[PBE+D3(BJ)] ScSbSTe2 (R3m), on the lattice of InSbSTe2: avg. NN distance rNN = 2.823 angstrom, ⟨dNN⟩ (Sc site, 6-fold coordination) = 2.932 angstrom
[PBE] WS2, 2D sheet, +1.6% in-plane uniaxial strain perpendicular to the shortest lattice vector: avg. NN distance rNN = 2.420 angstrom, thickness excluding van der Waals radii = 3.129 angstrom, shortest W–X distance (X in the first shell) = 2.420 angstrom, maximum first-shell bond length around tungsten = 2.433 angstrom, in-plane lateral strain = -0.330 %
[PBE] CaHCl (P4/nmm), on the lattice of SrHCl: avg. NN distance rNN = 2.662 angstrom, ⟨dNN⟩ (Ca site, 4-fold coordination) = 2.436 angstrom
[PBEsol] rhombohedral SnSi4 (R3m), using the GeSi4 cell parameters: avg. NN distance rNN = 2.321 angstrom, ⟨dNN⟩ (Sn site, 4-fold coordination) = 2.462 angstrom
[rev-vdW-DF2] orthorhombic Sn2AsF (Pmn2_1), using the Sn2PF cell parameters: avg. NN distance rNN = 2.500 angstrom, ⟨dNN⟩ (As site, 4-fold coordination) = 2.694 angstrom
[PBE] rhombohedral NbAlCd2S6 (R3), +1.5% (11-20) biaxial strain, out-of-plane dimension fixed: avg. NN distance rNN = 2.424 angstrom, shortest Al–X distance (X in the first shell) = 2.405 angstrom, maximum first-shell bond length around aluminum = 2.509 angstrom
[PBEsol] tetragonal Cd5S2Se2Te (I-4m2), -4.5% [001] uniaxial strain, lateral dimensions fixed: avg. NN distance rNN = 2.565 angstrom, shortest Se–X distance (X in the first shell) = 2.596 angstrom, maximum first-shell bond length around selenium = 2.598 angstrom
[PBEsol] TiRuTe (F-43m), on the lattice of TiFeTe: avg. NN distance rNN = 2.515 angstrom, ⟨dNN⟩ (Ru site, 8-fold coordination) = 2.515 angstrom